First-principles data

* NbW<sub>2</sub> (space group P-3m1, trigonal): r²SCAN volume 16.4 Å³/atom
* BiMg2VO6 (space group Pnma): r²SCAN electron mass (along b) 1.2 m_e, electron mass (along c) 4.1 m_e, electron mass (along a) 12 m_e
* LaIrC<sub>2</sub> (space group Cc, monoclinic): r²SCAN mean Bader basin volume (La) 19.6 Å³, mean Bader basin volume (Ir) 20.1 Å³, mean Bader basin volume (C) 10.6 Å³
* Ag<sub>5</sub>Pb<sub>2</sub>O<sub>6</sub> (space group P-31m, trigonal): r²SCAN electrons per atom (filled shells, O 2p) 4.9, band centre from the Fermi level (filled shells, O 2p) -4.29 eV
* Ba<sub>4</sub>LaPd<sub>3</sub>O<sub>12</sub> (space group C2/m, monoclinic): r²SCAN log moment slope with log volume 0.15, hydrostatic bulk modulus 100 GPa
* HfCo<sub>2</sub>Si<sub>2</sub> (space group I4/mmm, tetragonal): r²SCAN permittivity at 633 nm (ε1) 0.84, permittivity at 633 nm (ε2) 18
* Na3SbO4 (space group P2/c): r²SCAN shear modulus 51.5 GPa, Young's modulus 127 GPa, Poisson ratio 0.23, density 4.36 g/cm³, hydrostatic bulk modulus 77.1 GPa, universal anisotropy index 0.59
* Rb<sub>2</sub>Li<sub>14</sub>Pb<sub>3</sub>O<sub>14</sub> (space group Immm, orthorhombic): r²SCAN elastic constant (C44) 42.3 GPa, elastic constant (C55) 57.2 GPa, elastic constant (C66) 38.1 GPa
* Ag2CdSnSe3S (space group Cm): HSE theoretical least direct gap 0.82 eV, theoretical band gap with spin-orbit coupling 0.78 eV, theoretical least direct gap with spin-orbit coupling 0.78 eV
* Pb<sub>2</sub>WF<sub>8</sub> (space group P-1, triclinic): r²SCAN+U+rVV10 shifted to the HSE06 gap refractive index at 589 nm (at 47° from b) 1.86, refractive index at 589 nm (at 43° from b) 1.88, refractive index at 589 nm (at 37° from a) 1.90
* tau-boride Mo<sub>2</sub>Co<sub>21</sub>B<sub>6</sub>: r²SCAN magnetisation 1.03 T, spin polarisation at Fermi level -44 %
* telluronevskite (Bi3TeSe2) (space group P-3m1): r²SCAN+rVV10 absorption of a small sphere in water (400 to 700 nm) 7.0 μm²/μm³, absorption of a small sphere in water (700 to 1350 nm) 2.3 μm²/μm³